Calculated properties

K₃Mn₅Al₂Ge₂O₁₈ (space group P1, triclinic)
functional: r2SCAN meta-GGA
ΔE_f: -2.2 eV atom⁻¹

Ag₄CdFe₂HfO₈ (space group C2/m, monoclinic)
functional: r2SCAN meta-GGA
ΔE_f: -1.4 eV atom⁻¹